DFT results

In2IrNiMg4 in #187 | r²SCAN | shear elastic modulus 29.9 GPa | Young modulus 80.0 GPa | Poisson's coefficient ν 0.34 | ρ 6.35 g/cm³ | hydrostatic bulk modulus 79.9 GPa | universal anisotropic index 0.58